First-principles data

Task: estimate the PBEsol+U result for Rb2MnTe2 (rubidium manganese telluride) (Ibam) (biaxially strained by -0.75% in the (001) plane).
Answer: net magnetization 1.00 μB per atom

Q: What does PET-MAD-S 1.6 (machine-learned potential) give for CGe4Si3 (Cm) (biaxially strained by -3.6% in the (001) plane)?
A: The strain energy E_s is 28.54 meV/atom and the average in-plane stress (tensile positive) is -7.093 GPa.